First-principles data

[r2SCAN] RbK2PdF5 (P4/mbm): elastic constant (C11) = 46.7 GPa, elastic constant (C12) = 18.1 GPa, elastic constant (C13) = 24.3 GPa, elastic constant (C33) = 58.6 GPa, elastic constant (C44) = 14.4 GPa, elastic constant (C66) = 17.6 GPa